Simulation summary

[r²SCAN] amorphous In-Ga-Zn oxide (In:Ga:Zn = 2:1:1), O atom (bonded to 3 In and 1 Zn; 2.81 Å from the defect) at interstitial H (charge +1; as a hydroxyl; nearest metals Zn at 2.5 Å, In at 2.7 Å, In at 2.8 Å, In at 3.2 Å and In at 3.2 Å) (remark: such values missed their lab check; a learned potential made the glass): quadrupole coupling C_Q of ¹⁷O = -4.07 MHz, field-gradient asymmetry η = 0.54
[HSE06 on r2SCAN geometries] amorphous InGaZnO_x (In/Ga/Zn molar ratio 3/1/2), O atom (bonded to 2 In, 1 Ga and 1 Zn; 3.35 Å from the defect) at interstitial H (charge +1; as a hydroxyl; nearest metals Zn at 2.3 Å, Zn at 2.5 Å, Zn at 2.5 Å, In at 2.6 Å and In at 2.7 Å) (remark: such values missed their lab check; a learned potential made the glass): quadrupole coupling C_Q of ¹⁷O = 2.38 MHz
[r²SCAN] a-InGaZnO₄ cooled at a rate of 270 × 10¹² K/s, O atom (bonded to 1 In and 2 Ga; 2.79 Å from the defect) at an O vacancy holding two H (charge +2; as one H on metal and a hydroxyl; the missing O was bonded to 1 In, 1 Ga and 2 Zn; nearest metals Ga at 1.8 Å, In at 2.1 Å, Zn at 2.4 Å, Zn at 2.5 Å and In at 3.5 Å) (remark: such values missed their lab check; a learned potential made the glass): quadrupole coupling C_Q of ¹⁷O = 5.51 MHz, field-gradient asymmetry η = 0.62
[HSE06 on r2SCAN geometries] a-GaZnO (Ga:Zn = 1:1), O atom (bonded to 1 Ga and 3 Zn; 3.01 Å from the defect) at interstitial H (charge +1; as a hydroxyl; nearest metals Ga at 2.2 Å, Zn at 2.4 Å, Zn at 2.5 Å, Zn at 2.6 Å and Ga at 2.7 Å) (remark: such values missed their lab check; a learned potential made the glass): quadrupole coupling C_Q of ¹⁷O = 2.49 MHz
[LAK on r2SCAN geometries] a-InGaO (In:Ga = 3:1), O atom (neighbours Ga at 1.81 Å (which has 4 O), In at 2.12 Å (5 O), In at 2.16 Å (5 O); 3.39 Å from the defect) at an O vacancy (charge 0; the missing O was bonded to 4 In; nearest metals In at 1.9 Å, In at 2.1 Å, In at 2.3 Å, In at 3.0 Å and Ga at 3.2 Å) (remark: such values missed their lab check; a learned potential made the glass; it may ionize in a larger cell): quadrupole coupling C_Q of ¹⁷O = 4.85 MHz, field-gradient asymmetry η = 0.26
[r²SCAN] amorphous InGaZnO_x (In/Ga/Zn molar ratio 2/1/2), O atom (bonded to 2 In, 1 Ga and 1 Zn; 3.38 Å from the defect) at an O vacancy holding one H (charge -1; as H on metal; the missing O was bonded to 2 In and 2 Zn; nearest metals In at 2.2 Å, In at 2.2 Å, Zn at 2.5 Å, Zn at 2.9 Å and Zn at 3.0 Å) (remark: such values missed their lab check; a learned potential made the glass; it may ionize in a larger cell; metals trap two of the electrons, and in HSE06 such forms are almost never as stable as charge +1; includes a lasting rearrangement of the glass): quadrupole coupling C_Q of ¹⁷O = 1.40 MHz, field-gradient asymmetry η = 0.88
[LAK on r2SCAN geometries] amorphous InGaZnO_x (In/Ga/Zn molar ratio 5/1/6), O atom (bonded to 3 In and 1 Zn; 3.56 Å from the defect) at interstitial H (charge -1; as a hydroxyl; nearest metals In at 2.6 Å, In at 2.7 Å, In at 2.7 Å, Zn at 2.8 Å and Ga at 2.9 Å) (remark: such values missed their lab check; a learned potential made the glass; metals trap two of the electrons, and in HSE06 such forms are almost never as stable as charge +1; includes a lasting rearrangement of the glass): quadrupole coupling C_Q of ¹⁷O = 1.50 MHz
[r2SCAN with semicore states] amorphous In-Ga oxide (In:Ga = 1:1), O atom (bonded to 2 In and 1 Ga at 1.87 to 2.12 Å), defect-free, quenched sample 2 (remark: such values missed their lab check; a learned potential made the glass): quadrupole coupling C_Q of ¹⁷O = 3.89 MHz
[HSE06 on r2SCAN geometries] a-InZnO (In:Zn = 2:1), O atom (bonded to 3 In and 1 Zn; 2.18 Å from the defect) at interstitial H (charge -1; as a hydroxyl; nearest metals Zn at 2.6 Å, In at 2.7 Å, In at 2.8 Å, Zn at 2.9 Å and In at 3.1 Å) (remark: such values missed their lab check; a learned potential made the glass; it may ionize in a larger cell; metals trap two of the electrons, and in HSE06 such forms are almost never as stable as charge +1): quadrupole coupling C_Q of ¹⁷O = 4.13 MHz
[LAK on r2SCAN geometries] amorphous InGaZnO_x (In/Ga/Zn molar ratio 1/1/2), O atom (bonded to 1 Ga and 2 Zn; 3.25 Å from the defect) at an O vacancy holding two H (charge +2; as one H on metal and a hydroxyl; the missing O was bonded to 2 In and 2 Zn; nearest metals Zn at 1.8 Å, In at 2.1 Å, In at 2.4 Å, Zn at 3.0 Å and Ga at 3.4 Å) (remark: such values missed their lab check; a learned potential made the glass): quadrupole coupling C_Q of ¹⁷O = 3.09 MHz
[LAK on r2SCAN geometries] amorphous InGaZnO_x (In/Ga/Zn molar ratio 1/1/4), O atom (bonded to 1 In and 2 Ga; 2.80 Å from the defect) at an O vacancy holding one H (charge -1; as H on metal; the missing O was bonded to 1 In, 1 Ga and 1 Zn; nearest metals Ga at 2.0 Å, In at 2.1 Å, Zn at 2.4 Å, In at 3.2 Å and Zn at 3.5 Å) (remark: such values missed their lab check; a learned potential made the glass; it may ionize in a larger cell; metals trap two of the electrons, and in HSE06 such forms are almost never as stable as charge +1): quadrupole coupling C_Q of ¹⁷O = 5.19 MHz
[LAK on r2SCAN geometries] amorphous In-Ga-Zn oxide (In:Ga:Zn = 1:3:2), O atom (bonded to 2 In and 1 Ga; 2.66 Å from the defect) at an O vacancy holding two H (charge +2; as one H on metal and a hydroxyl; the missing O was bonded to 2 Ga and 1 Zn; nearest metals Ga at 1.7 Å, Zn at 1.9 Å, Ga at 2.5 Å, Ga at 3.1 Å and In at 3.5 Å) (remark: such values missed their lab check; a learned potential made the glass): quadrupole coupling C_Q of ¹⁷O = 4.32 MHz
[HSE06 on r2SCAN geometries] amorphous InGaZnO_x (In/Ga/Zn molar ratio 1/3/6), O atom (bonded to 1 In, 1 Ga and 1 Zn at 1.86 to 2.12 Å), defect-free, melt-quenched sample 1 (remark: such values missed their lab check; a learned potential made the glass): quadrupole coupling C_Q of ¹⁷O = 5.33 MHz
[r²SCAN] a-GaZnO (Ga:Zn = 1:2), O atom (bonded to 4 Zn; 2.81 Å from the defect) at an O vacancy holding one H (charge -1; as H on metal; the missing O was bonded to 1 Ga and 3 Zn; nearest metals Zn at 1.5 Å, Zn at 1.6 Å, Zn at 1.8 Å, Zn at 2.0 Å and Zn at 3.3 Å) (remark: such values missed their lab check; a learned potential made the glass; metals trap two of the electrons, and in HSE06 such forms are almost never as stable as charge +1): quadrupole coupling C_Q of ¹⁷O = 2.49 MHz, field-gradient asymmetry η = 0.56
[LAK on r2SCAN geometries] amorphous InGaZnO_x (In/Ga/Zn molar ratio 4/2/3), O atom (bonded to 1 In, 1 Ga and 1 Zn at 1.83 to 2.19 Å), defect-free, melt-quenched sample 5 (remark: such values missed their lab check; a learned potential made the glass): quadrupole coupling C_Q of ¹⁷O = 4.31 MHz
[r²SCAN] a-GaZnO (Ga:Zn = 2:1), O atom (bonded to 2 Ga and 2 Zn at 1.86 to 2.11 Å), defect-free, melt-quenched sample 2 (remark: such values missed their lab check; a learned potential made the glass): quadrupole coupling C_Q of ¹⁷O = 3.51 MHz, field-gradient asymmetry η = 0.43